First-principles data

formula; system; functional; remark; result
unsupported 6-cation-layer HfO₂ (100) slab cleaved from the antipolar Pbca phase; indices for (a, b, c) = (10.0, 5.2, 5.0) Å, 2 HF(ads) per 26 Å² on each side; r2SCAN on r2SCAN+rVV10 geometries; "not checked against measurements; the bare film is only metastable"; mean HF uptake energy per molecule, relative to the adsorbate-free film (negative if downhill) -2.492 eV
amorphous SiO₂ with 4.1 OH/nm²; "band of the Si-O stretch of O bonded to Hf and Si (mixed with the Si-O stretch of OH bonded to Si; the higher in wavenumber of 2 such; one mode per cell) at the reacting site after the step O-H* + O-Hf(C5H5)(NMe2)2* → (O)2Hf(C5H5)(NMe2)* + HNMe2 (earlier: HfCp(NMe2)3 binds at O-H and loses NMe2 as HNMe2), cell covering 1.5 square nanometres"; r2SCAN+rVV10; "one small patch, and a learned potential made the glass; the product may have lower forms"; "mean bond distance of the stretching bonds 1.616 Å; longitudinal interatomic force constant (Cartesian IFC) of the bond 25.5 eV/Å²; fraction of the band's vibrational character from the assigned motion 54 %"